Sn4P3 (R-3m) | DFT (r2SCAN) | averaged Sn self-IFC 75 N/m | averaged P self-IFC 87 N/m
BaMgBiF (P4/nmm) | r2SCAN+rVV10 | averaged Ba self-IFC 76 N/m | averaged Mg self-IFC 69 N/m | averaged Bi self-IFC 85 N/m | averaged F self-IFC 49 N/m
TiCr5Ga2 (P-4m2) | DFT (r2SCAN) | averaged Ti self-IFC 136 N/m | averaged Cr self-IFC 119 N/m | averaged Ga self-IFC 139 N/m
Dy2Cu(SO4)2(TeO3)2 (P-1) | DFT (r2SCAN) | averaged Dy self-IFC 209 N/m | averaged Cu self-IFC 206 N/m | averaged Te self-IFC 462 N/m | averaged S self-IFC 1232 N/m | averaged O self-IFC 302 N/m
HoMn6Sn6 (P6/mmm) | DFT (r2SCAN) | averaged Ho self-IFC 88 N/m | averaged Mn self-IFC 99 N/m | averaged Sn self-IFC 103 N/m
Fe2Al3Si3 (P21/c) | DFT (r2SCAN) | averaged Fe self-IFC 246 N/m | averaged Al self-IFC 148 N/m | averaged Si self-IFC 176 N/m
NiAs-type MnTe | r2SCAN+rVV10 | averaged Mn self-IFC 52 N/m | averaged Te self-IFC 87 N/m
SrP3 (C2/m) | DFT (r2SCAN) | averaged Sr self-IFC 67 N/m | averaged P self-IFC 169 N/m
BaCe2O4 (Pnma) | r2SCAN+U | averaged Ba self-IFC 95 N/m | averaged Ce self-IFC 192 N/m | averaged O self-IFC 97 N/m
MgCN2 (R-3m) | DFT (r2SCAN) | averaged Mg self-IFC 134 N/m | averaged C self-IFC 917 N/m | averaged N self-IFC 527 N/m
WOF4 (I4) | r2SCAN+rVV10 | averaged W self-IFC 992 N/m | averaged O self-IFC 356 N/m | averaged F self-IFC 199 N/m
Mg2MnTe3 (Cc) | r2SCAN+rVV10 | averaged Mg self-IFC 80 N/m | averaged Mn self-IFC 89 N/m | averaged Te self-IFC 97 N/m
TiMnIrGe (F-43m) | DFT (r2SCAN) | averaged Ti self-IFC 216 N/m | averaged Mn self-IFC 184 N/m | averaged Ir self-IFC 249 N/m | averaged Ge self-IFC 171 N/m
L21 Ni2TaAl | DFT (r2SCAN) | averaged Ni self-IFC 70 N/m | averaged Ta self-IFC 217 N/m | averaged Al self-IFC 147 N/m
Cu2WS4 (P-42m) | r2SCAN+rVV10 | averaged Cu self-IFC 102 N/m | averaged W self-IFC 526 N/m | averaged S self-IFC 177 N/m
SrPdIrO6 (P-31c) | DFT (r2SCAN) | averaged Sr self-IFC 92 N/m | averaged Pd self-IFC 568 N/m | averaged Ir self-IFC 707 N/m | averaged O self-IFC 221 N/m
Hf3N4 (Fd-3m) | DFT (r2SCAN) | averaged Hf self-IFC 310 N/m | averaged N self-IFC 233 N/m
Cs2HPO4·2H2O (P21/c) | DFT (r2SCAN) | averaged Cs self-IFC 36 N/m | averaged H self-IFC 242 N/m | averaged P self-IFC 1005 N/m | averaged O self-IFC 402 N/m
CaRhF6 (P312) | DFT (r2SCAN) | averaged Ca self-IFC 127 N/m | averaged Rh self-IFC 765 N/m | averaged F self-IFC 125 N/m
AgMnCr4Se8 (F-43m) | DFT (r2SCAN) | averaged Ag self-IFC 78 N/m | averaged Mn self-IFC 105 N/m | averaged Cr self-IFC 144 N/m | averaged Se self-IFC 123 N/m
Ba2Bi2O2Te3 (C2/m) | r2SCAN+rVV10 | averaged Ba self-IFC 83 N/m | averaged Bi self-IFC 131 N/m | averaged O self-IFC 120 N/m | averaged Te self-IFC 60 N/m
TlBiTe2 (R-3m) | r2SCAN+rVV10 | averaged Tl self-IFC 25 N/m | averaged Bi self-IFC 61 N/m | averaged Te self-IFC 60 N/m
mu-Nb6Co7 | DFT (r2SCAN) | averaged Nb self-IFC 146 N/m | averaged Co self-IFC 157 N/m
CsRbVS3 (C2/m) | r2SCAN+rVV10 | averaged Cs self-IFC 29 N/m | averaged Rb self-IFC 31 N/m | averaged V self-IFC 364 N/m | averaged S self-IFC 126 N/m
LiFeSe4O10 (Pnc2) | r2SCAN+U | averaged Li self-IFC 39 N/m | averaged Fe self-IFC 215 N/m | averaged Se self-IFC 498 N/m | averaged O self-IFC 220 N/m
Tm3Au3Sb4 (I-43d) | DFT (r2SCAN) | averaged Tm self-IFC 77 N/m | averaged Au self-IFC 117 N/m | averaged Sb self-IFC 120 N/m
X2-Y2SiO5 (C2/c) | DFT (r2SCAN) | averaged Y self-IFC 239 N/m | averaged Si self-IFC 744 N/m | averaged O self-IFC 261 N/m
Ti2GeC MAX phase | DFT (r2SCAN) | averaged Ti self-IFC 246 N/m | averaged Ge self-IFC 107 N/m | averaged C self-IFC 259 N/m
SnSO4 (P-1) | r2SCAN+rVV10 | averaged Sn self-IFC 119 N/m | averaged S self-IFC 1186 N/m | averaged O self-IFC 342 N/m
SrSnSe3 (Pnma) | r2SCAN+rVV10 | averaged Sr self-IFC 57 N/m | averaged Sn self-IFC 135 N/m | averaged Se self-IFC 90 N/m
Li2HfF6 (P-31m) | DFT (r2SCAN) | averaged Li self-IFC 54 N/m | averaged Hf self-IFC 486 N/m | averaged F self-IFC 126 N/m
BaGdO2 (R-3m) | DFT (r2SCAN) | averaged Ba self-IFC 94 N/m | averaged Gd self-IFC 169 N/m | averaged O self-IFC 97 N/m